Simulation summary

Q: What does HSE give for rhombohedral HfTa2Nb2 intermetallic in R-3m?
A: The average DOS within approximately ±0.4 eV of the Fermi level is 1.096 states/eV per atom.

Q: What does GAM give for Ti3Zn3N in Fd-3m (remark: doubtful: it includes the strain energy of another functional's geometry)?
A: The E_f is -0.4 eV atom⁻¹.

Q: What does HSE give for the (110) facet of monoclinic BaLa8Ir4 intermetallic in C2/m (thickness t = 8.2 Å)?
A: The WF is 2.6 eV.

Q: What does r²SCAN give for the (100) facet of tetragonal Hf2TiGa2 intermetallic in P4/mbm (thickness t = 10.4 Å)?
A: The magnetization M is 0.5 μB per atom.

Q: What does HSE give for rhombohedral CrMoF6 (chromium molybdenum fluoride) in R-3?
A: The calculated largest gap near EF is 2.949 eV, the calculated gap between the highest occupied and lowest unoccupied levels is 2.949 eV and the largest atomic spin magnetic moment is 2.441 Bohr magnetons.

Task: estimate the PET-OMat-S (machine-learned potential) result for monoclinic La8AsP2NS3 in C2/m.
Answer: polycrystalline transverse sound velocity 2.778 km s⁻¹ and Debye temperature ΘD from the average sound velocity 303.7 K

Q: What does GGA-PBEsol give for a neutral v_O center (site 6 of 12) in triclinic PbBi3Fe3TiO12 in P1 (40-atom supercell) (remark: not the ground state)?
A: The total spin moment per cell is 27.91 Bohr magnetons and the largest atomic spin magnetic moment is 3.600 Bohr magnetons.

Task: estimate the r2SCANh result for kesterite CZTS.
Answer: calculated largest gap near EF 1.138 eV and calculated gap between the highest occupied and lowest unoccupied levels 1.138 eV

Q: What does r²SCAN give for the (100) facet of tetragonal BaPtIn3 intermetallic in I4mm (thickness t = 7.1 Å)?
A: The surface energy γ is 0.7 J/m².

Task: estimate the TM result for a neutral Si_Sn center in trigonal ordered Sn0.0625Ge0.875Si0.0625 in P3m1 (pure-element reservoirs, 64-atom supercell) (remark: doubtful: it includes the strain energy of another functional's geometry).
Answer: formation energy -0.1 eV

Task: estimate the r2SCAN+D3(BJ)-ATM result for the (11-20) facet of trigonal SrBeSbH in P3m1 (thickness t = 16.8 Å).
Answer: ionisation energy 4.4 eV

Q: What does r²SCAN give for the (110) surface of CuAl5 in Pmmm (9.0 Å film)?
A: The mean nearest-neighbour distance is 2.686 Å, the slab thickness between the outermost nuclei is 6.766 Å and the shortest interatomic contact is 2.596 Å.

Q: What does r²SCAN give for a Hg_Al center in tetragonal Rh3Al intermetallic in I4/mmm (1 out of 8)?
A: The a-axis lattice constant is 3.845 Å, the c is 7.496 Å, the average distance from the impurity site to the 12 nearest atoms is 2.762 Å and the volumetric strain based on volume per atom is 1.387 %.

Task: estimate the SevenNet-l3i5 (machine-learned potential) result for a Cd_Au center in monoclinic ZrAuGe2 (zirconium gold germanide) in C2/m (1 out of 8).
Answer: substitutional energy 0.3 eV

Task: estimate the LDA result for rhombohedral Hf3Ta3Zr2V intermetallic in R3.
Answer: average DOS within approximately ±0.4 eV of the Fermi level 1.308 states/eV per atom

Task: estimate the r²SCAN result for the (010) facet of orthorhombic BaRu2Ge2 (barium ruthenium germanide) in Fddd (thickness t = 15.7 Å).
Answer: mean nearest-neighbour distance 2.584 Å, slab thickness between the outermost nuclei 14.38 Å and shortest interatomic contact 2.347 Å